{"compound": "O dangling bond (backed by one Si) near the interface of SiO2 on Si(001)", "system": "3.8 Å into the amorphous SiO2 from interface 1, total charge 0, reaction: O-H + H′2 → O-H′ + HH′", "method": "RPBE + transition-state theory with a kT/h prefactor", "remark": "one path at one site in one model; the same calculation in HSE06 missed its lab check", "log10 of the ZPE-corrected reverse rate constant in s⁻¹ at 125 °C": -22.0, "log10 of the ZPE-corrected reverse rate constant in s⁻¹ at 400 °C": -7.5}
{"compound": "•C≡Si3 defect near the interface of SiO2 on polar-face 4H-SiC in model 4", "system": "0.8 Å into the 4H-SiC from interface 2, the C face, (000-1), of 4H-SiC against SiO2, total charge 0, reaction: C• + H2 → C-H + H", "method": "RPBE + transition-state theory with a kT/h prefactor", "remark": "one path at one site in one model; the products have a lower arrangement; the same calculation in HSE06 missed its lab check", "log10 of the ZPE-corrected reverse rate constant in s⁻¹ at 125 °C": 8.7, "log10 of the ZPE-corrected reverse rate constant in s⁻¹ at 400 °C": 10.7}
{"compound": "near-interface regular oxygen atom, a-SiO2 on a-InGaZnO4", "system": "6.4 Å into the amorphous InGaZnO4 from interface 1, total charge +1, reaction: O-H → H on another O, sought towards the channel's middle", "method": "HISS + transition-state theory with a kT/h prefactor", "remark": "one path at one site in one model; not checked against measurements", "log10 of the ZPE-corrected reverse rate constant in s⁻¹ at 125 °C": 9.9, "log10 of the ZPE-corrected reverse rate constant in s⁻¹ at 400 °C": 11.4}
{"compound": "(001) silicon with a Si4O5N2 overlayer", "system": "Si dangling bond (backed by three Si, a centre of the Pb family) near the interface, 0.9 Å into the Si from interface 1, total charge +1, reaction: among the atoms of Si-H + H in a bond of the channel, a step that breaks Si-H and Si-H and forms Si-Si and H-H", "method": "HISS + transition-state theory with a kT/h prefactor", "remark": "one path at one site in one model; a more direct path may be much lower; the H2 is bound to the site; the end differs between HSE06 and r2SCAN; the same calculation in HSE06 missed its lab check", "log10 of the ZPE-corrected reverse rate constant in s⁻¹ at 125 °C": 9.8, "log10 of the ZPE-corrected reverse rate constant in s⁻¹ at 400 °C": 11.3}
{"compound": "O vacancy near the amorphous Al2O3/amorphous InGaZnO4 interface", "system": "2.4 Å into the amorphous InGaZnO4 from interface 1, total charge 0, reaction: the O vacancy + H2 → 2 H on its cations", "method": "HISS + transition-state theory with a kT/h prefactor", "remark": "one path at one site in one model; not checked against measurements", "log10 of the ZPE-corrected reverse rate constant in s⁻¹ at 125 °C": -8.8, "log10 of the ZPE-corrected reverse rate constant in s⁻¹ at 400 °C": 0.3}
{"compound": "V_O near the interface of an amorphous Al2O3 layer on bixbyite In2O3(001)", "system": "1.2 Å into the amorphous Al2O3 from interface 1, total charge 0, reaction: the O vacancy + H2 → 2 H on its cations", "method": "HSE06 + transition-state theory with a kT/h prefactor", "remark": "one path at one site in one model; an end point may not be fully relaxed; more than one step, with one saddle converged; not checked against measurements", "log10 of the ZPE-corrected reverse rate constant in s⁻¹ at 125 °C": -1.2, "log10 of the ZPE-corrected reverse rate constant in s⁻¹ at 400 °C": 4.8}
{"compound": "threefold-coordinated Si atom bonded to two Si and one O, close to the interface of HfO2/SiO2 on Si(001)", "system": "0.5 Å into the Si from interface 4, the lower (001) face of Si against SiO2, total charge 0, reaction: Si-H + H′2 → Si-H′ + HH′", "method": "r²SCAN+rVV10 + transition-state theory with a kT/h prefactor", "remark": "one path at one site in one model; the same calculation in HSE06 missed its lab check", "log10 of the ZPE-corrected reverse rate constant in s⁻¹ at 125 °C": -15.8, "log10 of the ZPE-corrected reverse rate constant in s⁻¹ at 400 °C": -3.9}
{"compound": "near-interface regular oxygen atom, a-HfO2 on a-InGa3Zn2O8", "system": "2.0 Å into the amorphous HfO2 from interface 1, total charge +1, reaction: O-H → H on another O, sought towards the channel's middle", "method": "HSE06 + transition-state theory with a kT/h prefactor", "remark": "one path at one site in one model; the products have a lower arrangement; not checked against measurements", "log10 of the ZPE-corrected reverse rate constant in s⁻¹ at 125 °C": 3.1, "log10 of the ZPE-corrected reverse rate constant in s⁻¹ at 400 °C": 7.3}
{"compound": "a regular Zn-O bond near the interface of amorphous Al2O3 on amorphous InGaZn4O7", "system": "0.2 Å into the amorphous Al2O3 from interface 1, total charge 0, reaction: among the atoms of Zn-O + HF, a step that breaks Zn-O, O-H, O-Al, Al-O, Al-O, Al-O, Al-O and F-H and forms Ga-O, O-Al, O-Al, O-Al, Al-O, Al-F, Al-O, Al-O, Al-O, Al-F, Al-O and O-H", "method": "r²SCAN+rVV10 + transition-state theory with a kT/h prefactor", "remark": "one path at one site in one model; a more direct path may be much lower; an end point may not be fully relaxed; more than one step, with one saddle converged; the products have a lower arrangement; not checked against measurements", "log10 of the ZPE-corrected reverse rate constant in s⁻¹ at 125 °C": 3.9, "log10 of the ZPE-corrected reverse rate constant in s⁻¹ at 400 °C": 7.8}
{"compound": "O vacancy near the amorphous Al2O3/amorphous InGa3Zn2O8 interface", "system": "5.1 Å into the amorphous Al2O3 from interface 2, total charge 0, reaction: the O vacancy + H2 → 2 H on its cations", "method": "RPBE + transition-state theory with a kT/h prefactor", "remark": "one path at one site in one model; not checked against measurements", "log10 of the ZPE-corrected reverse rate constant in s⁻¹ at 125 °C": -3.6, "log10 of the ZPE-corrected reverse rate constant in s⁻¹ at 400 °C": 3.4}
{"compound": "V_O defect in the vicinity of the interface between HfO2/SiO2 and Si0.75Ge0.25(001) coherently strained to Si", "system": "0.3 Å into the Si0.75Ge0.25 from interface 1, the upper (001) face of Si0.75Ge0.25 against SiO2, total charge +1, reaction: Si-H-Si → Si-Si + H on a nearby anion", "method": "r²SCAN + transition-state theory with a kT/h prefactor", "remark": "one path at one site in one model; the products have a lower arrangement; not checked against measurements", "log10 of the ZPE-corrected reverse rate constant in s⁻¹ at 125 °C": -1.8, "log10 of the ZPE-corrected reverse rate constant in s⁻¹ at 400 °C": 4.4}
{"compound": "Si0.75Ge0.25(001)/SiO2 interface with Si0.75Ge0.25 pseudomorphically strained to Si", "system": "Si dangling bond (backed by two Si and one Ge, a centre of the Pb family) near the interface, 0.9 Å into the Si0.75Ge0.25 from interface 1, total charge 0, reaction: Si-H → bare Si + H in a nearby bond", "method": "RPBE + transition-state theory with a kT/h prefactor", "remark": "one path at one site in one model; more than one step, with one saddle converged; the products have a lower arrangement; the same calculation in HSE06 missed its lab check", "log10 of the ZPE-corrected reverse rate constant in s⁻¹ at 125 °C": 7.7, "log10 of the ZPE-corrected reverse rate constant in s⁻¹ at 400 °C": 10.1}